First-principles data

Calculations on orthorhombic Li₃CoNi₅Ge₃ (space group Imm2, #44) with HISS yield a computed band-gap energy of 0.0 eV.

With r²SCAN, we obtain for monoclinic Cs₂Na₂MgZnO₄ (space group C2, #5) an electron effective mass of 0.34 m0.

Calculations on orthorhombic Nb₄Pt (space group Fmmm, #69) with PET-MAD-S 1.6 (machine-learned potential) yield a highest phonon frequency at q = 0 for the cell used in the calculation of 237.7 1/cm.

With r²SCAN, we obtain for SrH2CaO2BrCl (space group Cm) an electron effective mass of 0.40 m0.

With r²SCAN, we obtain for rhombohedral HgBe₃S₃Te (space group R3m, #160) a volume of 19 A^3/atom.

Calculations on F (space group C2/m) with r2SCAN+rVV10 yield a volume of 13 A^3/atom.

Calculations on tetragonal CsCu₄S₃ (space group P4/mmm, #123) with optB88-vdW yield a volume of 19 A^3/atom.

Calculations on Hf3Ti5In2 (space group C2) with GGA-PBEsol yield a speed of sound (longitudinal, polycrystalline) of 4.364 km s⁻¹, an aggregate shear-wave velocity VS of 2.159 km s⁻¹ and a Debye temperature from elastic constants of 270.1 K.

Calculations on Mn2Co4Al3In3 (space group I4/mmm) with HSE yield a magnetic moment per atom of 1.1 μB per atom.

With GGA-PBEsol, we obtain for orthorhombic Zn₂PtO₄ (space group Cmmm, #65) a Voigt–Reuss–Hill shear modulus of 49.88 GPa, a VRH-averaged elastic modulus E of 132.1 GPa, an isotropic Poisson ratio (VRH) of 0.324, a speed of sound (longitudinal, polycrystalline) of 4.856 km s⁻¹ and an aggregate shear-wave velocity VS of 2.476 km s⁻¹.

Calculations on tetragonal Ta₂MoLi (space group P4/mmm, #123) with optB88-vdW yield a volume of 16 A^3/atom.

With r²SCAN, we obtain for B20 PtAl ([111] axis strained uniaxially by +2.4%) (remark: without LO-TO splitting) a highest-frequency Γ mode without LO–TO splitting of 339 1/cm.